Simulation summary

At the HSE06 level, Ga5P4As in I-4m2 (on the lattice of Al5P4As) shows a computed bandgap energy of 2.20 eV. As measured, unstrained GaP0.8As0.2 (alloy, F-43m) has a band gap of 2.06 eV (polycrystal, indirect, photovoltaic and luminescence). According to HISS, Sn2PbGeSe2Te2 in Pm (-0.8% biaxial strain in the (001) plane) has a computed bandgap energy of 0.46 eV.